Computed values

crystal; space group; system; method; remark; result; experimental value
CuAu-I ordered In0.5Ga0.5As; -; -; HSE06 hybrid DFT; -; calculated energy gap 0.7 eV; In0.5Ga0.5As (alloy, F-43m): band gap 0.72 eV (polycrystal, 300 K, direct, n = 5e16 to 2.5e18 cm-3, photoconductivity)
BaBe2Si2O7; C2, No. 5; -; HSE06 hybrid DFT; -; calculated energy gap 7.5 eV; -
LaBiOTe2; R-3m, No. 166; -; r2SCAN+rVV10; -; "theoretical density 7.17 g/cm3; energy above the lowest-energy combination of other phases 86 meV atom⁻¹; cohesive energy of the solid 4.64 eV atom⁻¹"; -
BaIr2Ge2; I4/mmm, No. 139; -; r2SCAN meta-GGA; -; magnetization M 0.0 μB/atom; -
KMgP; P-6m2, No. 187; -; r2SCAN meta-GGA; -; volume per atom 28 Å3/atom; -
calcium hafnium sulfide (CaHfS3); Pnma, No. 62; -; r2SCAN+D3; -; magnetization M 0.0 μB/atom; -
Na3Mn(CO3)As; P21, No. 4; -; r2SCAN meta-GGA; -; calculated energy gap 1.6 eV; -
NaOsO3; Pnma; element: Os; PBEsol+U+V; -; "mean U_LR 4.84 eV; average metal–ligand intersite Hubbard V from linear response 1.40 eV; d-state share of the valence band edge calculated with PBEsol+U+V 33 %"; -
Co2Pd2Pt6Si; P4/mmm, No. 123; -; r2SCAN meta-GGA; -; "theoretical density 15.63 g/cm3; energy above the lowest-energy combination of other phases 69 meV atom⁻¹; cohesive energy of the solid 5.37 eV atom⁻¹; electronic DOS g(EF) 0.72 per eV per atom"; -
Ag2NiO2; C2/m; -; r2SCAN+rVV10; the magnetic order is undecided; "site magnetic moment (max.) 0.89 μB; magnetization 0.00 T; magnitude of the spin polarization at the Fermi level 0.0 %; energy of the lowest non-ferromagnetic order relative to the ferromagnetic state -1 meV per magnetic atom"; -
Zn2TcO4; C2221, No. 20; -; r2SCAN meta-GGA; -; "site magnetic moment (max.) 1.39 μB; magnetization 0.00 T; energy of the lowest non-ferromagnetic order relative to the ferromagnetic state -202 meV per magnetic atom"; -
LuNbO4; P4/nbm; -; HSE06 hybrid DFT; -; calculated min. direct gap 5.18 eV; -
Sr4NiCo2O9; Cm, No. 8; -; r2SCAN meta-GGA; -; "site magnetic moment (max.) 2.78 μB; magnetization 0.00 T; energy of the lowest non-ferromagnetic order relative to the ferromagnetic state -3 meV per magnetic atom"; -
RbBi2IF6; P-3m1; -; r2SCAN meta-GGA; -; ion-clamped dielectric constant (r²SCAN) 3.73; -
MnInO3; Cc; -; r2SCAN+U; -; "theoretical density 6.34 g/cm3; energy above the lowest-energy combination of other phases 43 meV atom⁻¹"; -
NaGa4; I4/mmm; -; r2SCAN, quasi-harmonic to first order; -; "r2SCAN-calculated average linear thermal expansivity at room temperature 21.1 10⁻⁶/K; r2SCAN Grüneisen parameter γ at room temperature 1.54; constant-volume thermal pressure coefficient at room temperature from the r2SCAN functional 3.13 MPa/K"; -